Calculated properties

BaCaCdSb2 (Cmc21), (100) surface, 4.7 Å film by r2SCAN+D3(BJ)-ATM → electron affinity 2.93 eV